formula, symmetry, method, formation enthalpy [eV/atom]
hexagonal Mg2IrAl, P6_3/mmc, r2SCAN, -0.6
orthorhombic Cm2MoN4, Fddd, r2SCAN, -1.2
orthorhombic Zr3SnC, Cmcm, r2SCAN, -0.8
La2Rh3CuGa4, P-4m2, r2SCAN, -0.7